{"compound": "Ir(111) slab with a p(2×2) array of O adatoms in threefold fcc positions (¼ monolayer)", "system": "Cl atom (in Cl4Nb; bonded to Nb, and to Ir of the surface; Cl-Nb 2.52 Å, Cl-surface Ir 2.42 Å; one of 2 alike) of reacted NbCl5 (split into Cl4Nb (on Ir and O) and Cl (on Ir)), adsorbate coverage of 0.98 per nm²", "method": "r²SCAN+rVV10", "remark": "other products may be lower", "height above the adsorbate-free surface's top heavy atom [Å]": 1.2}